## SiH₃(NiPr₂) adsorbed on clean Ge(100)-(2×2), primitive cell, buckled dimers, associative (non-dissociative) adsorption at 0.78 nm⁻²
r²SCAN+rVV10 results
shortest adsorbate–surface H–Ge distance: 1.78 Å
maximum change in Si–H bond length upon adsorption: 0.080 Å
maximum change in Si–N bond length upon adsorption: -0.023 Å
maximum change in C–N bond length upon adsorption: 0.010 Å